First-principles data

Calculations on a Zn atom (bonded to 4 O; 3.51 Å from the defect) at an O vacancy (charge 0; the missing O was bonded to 1 In and 2 Ga; nearest metals Ga at 1.9 Å, In at 2.2 Å, Ga at 3.0 Å, In at 3.0 Å and Zn at 3.5 Å) in InGaZnO4 with an amorphous structure with LAK on r²SCAN geometries (remark: such values missed their lab check; a learned potential made the glass; includes a lasting rearrangement of the glass) yield a ⁶⁷Zn NMR quadrupolar coupling parameter C_Q of 17.9 MHz. Calculations on K_i in monoclinic gallium sesquioxide with HSE06 + a hydrogenic model with r²SCAN's band mass (remark: a lower state may be missing; the host's gap may be too narrow; this method missed its lab check) yield a (+1/0) CTL above the VBM of 4.19 eV and a (+1/0) CTL below the CBM of 0.03 eV. With rev-vdW-DF2, we obtain for SiFI3(ads) → SiFI2(ads) + I(ads) on Si-terminated NiSi2(111) (remark: this method missed its lab check; the saddle is mainly another motion than the bond's breaking) an activation energy from the adsorbed reactant of 0.21 eV and an E_TS − E(gas-phase reactant) of -0.46 eV. With HSE06, we obtain for an In dangling bond with two P and one O back bonds near the interface between Al2O3 and In-terminated InP(001) (0.4 Å into the InP from interface 1, the upper cation-terminated (001) face of InP against Al2O3, Fermi level at the VBM of InP, against H2 molecules) (remark: one site in one model; not checked against measurements) an E_form(q = 0) with respect to the H-passivated site of 0.50 eV and an E_form(q = -1) with respect to the H-passivated site of 1.93 eV. Calculations on an S atom (in SH; bonded to H, and to 2 Zr of the surface; accepting an H bond from O) of reacted H2S (split into SH (on Zr) and H (on O)) on hydroxylated m-ZrO2(-111) slab with 4.5 bridge-bonded OH per nm² of surface (coverage 0.75 per nm²) with r²SCAN+rVV10 (remark: other products may be lower) yield a d(S–H) of 1.34 Å, a min. S-Zr bond length (to surface) of 2.78 Å, a longest adsorbate–surface S–Zr bond of 3.00 Å, a d(H···A) of the H-bond accepted from O of 2.39 Å and a vertical position with respect to the top non-H surface atom prior to adsorption of 0.7 Å. With HSE06, we obtain for interstitial N in 4H-SiC (space group P63mc) (in its lowest form at each charge) (remark: not checked against measurements) a (+1/0) CTL above the VBM of 0.89 eV, a pressure coefficient of the (+1/0) transition level relative to the valence band maximum of 6 meV/GPa and a shift per unit pressure of the (+1/0) trap depth measured from the conduction band edge, E_C − E_T of -3 meV/GPa. With PBEsol on r²SCAN+rVV10 geometries, we obtain for a free-standing α-PbO2-type (Pbcn) TiO2(001) slab with 10 cation layers (indexed on a 4.5 × 5.5 × 4.9 Å cell, bare) (remark: not checked against measurements) a surface energy (mean of both faces) of 1.2 J/m² and an absolute electrostatic potential energy difference between the vacuum regions on either side of the slab of 0.00 eV. With B2GP-PLYP-D3(BJ)//ωB97X-D3(BJ), we obtain for the gas-phase dissociative ionization e⁻ + SbCl2(NHMe) → SbCl(NHMe)⁺ + Cl + 2 e⁻ (remark: not checked against measurements) a thermochemical threshold at 0 K of 10.40 eV.